First-principles data

Formula; Space group; Case; Functional; Remark; Result
Fe2CoPt; I-4m2; (100) surface, 7.2 Å film; HISS; doubtful; work function φ 4.2 eV
RbK2OCl; P4/mbm; -; PBEsol; doubtful; "average ε∞ 2.919; long-wavelength index of refraction (isotropic average) 1.708"
hexagonal Hf6FeAs2; P-62m; -; r²SCAN; -; "ρ 12.65 g/cm3; mean NN distance 2.711 angstrom; lattice parameter along the a axis 7.450 angstrom; unit-cell edge length c 3.487 angstrom; average distance from Hf to its 2 nearest neighbors 2.693 angstrom"
TaIr2; -; (010) film, about 12 Å thick, with Au for the outermost Ir; PBEsol; -; density of states within about 0.2 eV of the Fermi energy 0.589 states/eV per atom
hexagonal Ta2PtAl3; P6_3/mmc; -; BEEF-vdW; -; density of states within about 0.4 eV of the Fermi energy 0.397 states/eV per atom
ZrCuAl2; P4/mmm; neutral C interstitial, 32-atom cell, from the pure elements; PBEsol; -; energy of formation 0.7 eV
CaYS2; -; (110) thin film, about 11 Å thick ({100} on the underlying cubic axes); AM05; -; density of states within about 0.2 eV of the Fermi energy 0.271 states/eV per atom
Cs2KI3; -; (11-20) thin film, about 10 Å thick ({110} on the underlying cubic axes), with Rb for the outermost Cs; HSEsol; -; calculated minimum direct band gap 4.392 eV
rhombohedral RhTe6Br3; R-3c; selenium atom occupying a bromine lattice site (SeBr), 1 in 12; HSE06+D3(BJ); -; "calculated widest gap in the density of states around EF 1.277 eV; calculated gap between the highest occupied and lowest unoccupied levels 0.092 eV; total spin moment ms of the cell 1 μB; maximum spin magnetic moment on a single atom 0.170 μB"
cubic NbSi(001) surface; P2_13; 10.0 Å film; TM; -; density of states within about 0.2 eV of the Fermi energy 0.560 states/eV per atom
rhombohedral Nb2Cr3Al; R-3m; -; HSE06; -; density of states within about 0.4 eV of the Fermi energy 0.422 states/eV per atom
IrNi3B2; -; (100) thin film, about 11 Å thick ({111} on the underlying cubic axes); HSE06; -; calculated electronic band gap 0.0 eV